{"formula": "CdSnSeTe", "sg": "#186", "xc": "r²SCAN+rVV10", "hole mass (harmonic mean over directions) [m_e]": 0.299}
{"formula": "PbH₄", "sg": "#15", "case": "at 2 GPa", "xc": "evGW@r²SCAN", "calculated band gap [eV]": 6.05}
{"formula": "PtAs", "sg": "#194", "xc": "r²SCAN+SOC", "calculated band gap [eV]": 0.00}
{"formula": "MoNi2Cu", "sg": "I4/mmm", "case": "on the lattice of MoPd2Cu", "xc": "DFT-PBEsol", "net moment [μB/atom]": 0.00}
{"formula": "Na₂PbSiSe₄", "sg": "#121", "xc": "DFT (r2SCAN)", "volume [Å³/atom]": 27.1}
{"formula": "Ta2BSe2", "sg": "R-3m", "xc": "LDA (VWN)", "density of states within about 0.2 eV of the Fermi level [states/eV per atom]": 0.353}
{"formula": "GeSb₄Se₇", "sg": "#164", "xc": "vdW-DF3-opt2", "calculated band gap [eV]": 0.00}
{"formula": "Pt4Co4Ga", "sg": "I4/mmm", "xc": "hybrid DFT (HSE06)", "net moment [μB/atom]": 1.09}